Calculated properties

GaAs(100)-(2×2), ending in As dimers with one H each, surface As atom (bonded to 2 Ga and As; 0.2 Å below the adsorbate-free surface's top heavy atom) beside reacted SiMe3(NMe2) (turned into C5H16NSi (with H from the slab, with no bond to the surface)), adsorbed at a surface density of 0.78 × 10¹⁴ per cm² by PBEsol ΔSCF on r2SCAN+rVV10 geometries (remark: its lab check passed, but had no case like this; its calibration, in a metal, may not carry over; other products may be lower) => As 3d5/2 BE (vs. E_vac of the adsorbate-free surface, one-point calibration to experiment) 45.32 eV
bare Cu(100), As atom (bonded to 3 H, and to Cu of the surface) of intact adsorbed AsH3, coverage 0.99 per nm² by r2SCAN ΔSCF on r2SCAN+rVV10 geometries (remark: its lab check passed, but had no case like this; its calibration, in a metal, may not carry over) => binding energy of the As 3d5/2 photoemission line (zero at the Fermi level, calibrated using one measured line) 42.83 eV